Calculated properties

With HSE, we obtain for the (110) surface of RhCu5 (space group P4/mmm) (3.7 Å film) a calculated band gap of 0.0 eV. With HSE12s, we obtain for CoCr3Te8 (space group C2/m) a calculated band gap of 0.0 eV. Calculations on the (010) surface plane of Al2InB2As5 (space group Cm) (3.8 Å thick) with GGA-PBEsol yield a calculated band gap of 1.2 eV. With CAM-B3LYP, we obtain for ordered Au2Zn0.5Hg0.5GeS4 (space group Pm) a calculated band gap of 4.3 eV. With HSE, we obtain for Bi2CuY (space group P4/nmm) a calculated band gap of 0.0 eV. With HSE, we obtain for Ga6Ni2Co (space group P-3m1) a calculated band gap of 0.0 eV. With BEEF-vdW, we obtain for the (11-20) surface plane of FeVSb (space group P63/mmc) (8.7 Å thick) (remark: doubtful) a calculated band gap of 0.0 eV. With HSE, we obtain for the (101) surface plane of Ga3Zr5 (space group I4/mcm) (9.5 Å thick) a calculated band gap of 0.0 eV. Experiment gives bulk Ga3Zr5 (D8_8 (Mn5Si3 type), P63/mcm) a band gap of 0 eV (a metal, no gap).